Computed values

We ran PBEsol on tantalum monophosphide in I41md (under uniaxial strain of +1.6% in the [110] direction, other dimensions fixed) and found that its strain energy Es is 5.837 meV per atom and its uniaxial stress (+ tensile, − compressive) is 7.402 GPa. We ran r²SCAN on Co1 Fe1 V10 in I4/mmm (fixed Nb10FeCo cell) (remark: doubtful) and found that its magnetic moment is 0.45 μ_B/atom. We ran MACE-MPA-0+D3(BJ) (machine-learned potential) on Mg4PbSiO8 in P3m1 and found that its lowest zone-centre optic mode frequency (negative when imaginary) is 86.18 1/cm. When N4 Pd1 Pt1 Y4 in Cmmm is calculated with HSE06, the theoretical band-gap energy is 0.00 eV. When Co1 Pt5 in Amm2 is calculated with r²SCAN, the E_form is -0.03 eV per atom. When HgMg4Te5 in R3m is calculated with PET-MAD-S 1.6 (machine-learned potential), the average volume per atom is 34.1 A^3/atom. We ran PET-OMAD-S (machine-learned potential) on N4 Sc2 Sn1 Zn1 in Pm and found that its average volume per atom is 13.8 A^3/atom. We ran r²SCAN+rVV10 on I6 Mg1 Sn2 in C2/m and found that its electron band mass is 0.44 m0. When Al2 B4 N5 P1 in P3m1 is calculated with SCAN (remark: doubtful: it includes the strain energy of another functional's geometry), the E_form is -0.67 eV per atom. We ran r²SCAN+rVV10 on Sb2 V1 Zr6 in P-62m and found that its E_form is -0.52 eV per atom. We ran rVV10 on S6 Se2 V1 W3 in P3m1 (1 GPa) and found that its average volume per atom is 18.7 A^3/atom. We ran r²SCAN on Ag1 Co1 Cu1 Ni1 in Pmm2 (+1% uniaxial strain parallel to [001]) and found that its theoretical band-gap energy is 0.00 eV. We ran AM05 on SrCd2Hg6 in Immm (remark: doubtful: it includes the strain energy of another functional's geometry) and found that its E_form is -0.18 eV per atom. We ran HSE12s on rhombohedral perovskite lanthanum aluminum oxide ([0001]–[11-20] shear strain: +4.5%) and found that its E_onset (α = 10 μm⁻¹) is 6.465 eV, its 589 nm reflectivity is 11.38 %, its refractive index at 589 nm is 2.018, its absorption index k at 589 nm is 0.000, its refractive index at 193 nm is 2.691 and its absorption index k at 193 nm is 0.113. As measured, unstrained LaAlO3 (R-3c) has a refractive index of 2 (single crystal, at 611 nm). We ran vdW-DF-cx on N2 Sc3 Sn2 Ti1 in P3m1 ((0001) in-plane biaxial strain of +1.6%) and found that its density of states N(E) averaged over approximately EF ± 0.2 eV is 0.432 states/eV per atom. When Al1 Au4 Ga1 in Pmc21 is calculated with r²SCAN, the E_form is -0.21 eV per atom. When Co2 Ta1 in Fd-3m ((001) in-plane biaxial strain of -0.75%) is calculated with HSE06, the magnetic moment is 0.74 μ_B/atom. We ran HSE06+D3 on carbon bisulfide in Cmce (remark: doubtful) and found that its electron band mass is 1.44 m0. When Hg2 Mg1 Te4 Zn1 in Pmm2 (-3% uniaxial strain parallel to [001]) is calculated with HSE06, the electron band mass is 0.09 m0. When Al1 As2 Ga3 P2 in Cm (1 GPa) is calculated with r²SCAN, the cell parameter a is 12.99 Å, the b is 3.918 Å, the lattice parameter c is 6.781 Å, the density is 4.375 g cm⁻³, the average nearest-neighbour interatomic distance is 2.377 Å and the shortest Al nearest-neighbour distance is 2.380 Å. We ran SCAN+rVV10 on C5 Mo1 Nb1 Si3 in R3m and found that its density of states N(E) averaged over approximately EF ± 0.2 eV is 0.373 states/eV per atom. We ran r²SCAN on Al2 N3 Ti1 in Cmmm (fixed Sc2TiN3 cell) and found that its density of states N(E) averaged over approximately EF ± 0.4 eV is 0.259 states/eV per atom, its isotropic shear modulus μ (Hill approximation) is 85.79 GPa, its aggregate Young's modulus Y (VRH) is 204.4 GPa, its VRH Poisson's ratio is 0.191, its vL (polycrystal) is 7.756 km/s and its isotropic aggregate VS is 4.792 km/s. We ran mBJ on Ca1 Ge1 Na1 Tl1 in F-43m (fixed NaCaTlSn cell) and found that its theoretical smallest valence-to-conduction band gap at the same k-point is 0.283 eV. When dilithium oxide in Pnma (+1.5% uniaxial strain parallel to [001]) is calculated with HSE06, the cell parameter a is 5.030 Å, the b is 3.080 Å, the lattice parameter c is 5.901 Å, the density is 2.171 g cm⁻³, the average nearest-neighbour interatomic distance is 1.948 Å and the shortest O nearest-neighbour distance is 1.948 Å. Measurements on unstrained Li2O (Fm-3m) find a density of 2013 kg/m³, or 2.013 g/cm³ (298 K). We ran LDA on Ba1 Cu1 Zn2 in Cmcm (under uniaxial strain of +1.5% in the [100] direction, other dimensions fixed) and found that its theoretical band-gap energy is 0.00 eV. When V4Pd4AgAu3 in C2 (+1% biaxial strain in the (001) plane, other dimensions held) is calculated with MACE-MPA-0 (machine-learned potential), the strain energy Es is 2.765 meV per atom and the mean in-plane stress (negative in compression) is 2.765 GPa. We ran HSE06 on Mn1 O4 Zr1 in P21/c (fixed TiMnO4 cell) and found that its magnetic moment is 0.00 μ_B/atom. When TaTiSi4 in P2/c (-0.75% biaxial strain in the (100) plane) is calculated with r²SCAN, the density of states N(E) averaged over approximately EF ± 0.4 eV is 0.263 states/eV per atom, the strain energy Es is 1.883 meV per atom and the mean in-plane stress (negative in compression) is -2.929 GPa. We ran r²SCAN+rVV10 on In1 O7 Pb2 Y1 in Imma and found that its E_form is -1.83 eV per atom. We ran PBEsol on Au2In2SnSb in R3m and found that its lowest zone-centre optic mode frequency (negative when imaginary) is 32.02 1/cm. We ran r²SCAN+rVV10 on Ag1 Br1 O1 Pb1 in P4/nmm (3 GPa) and found that its relative change in volume ΔV/V0 is -11.83 %. We ran WC on As1 Cs2 Tl1 in Amm2 and found that its average volume per atom is 42.4 A^3/atom.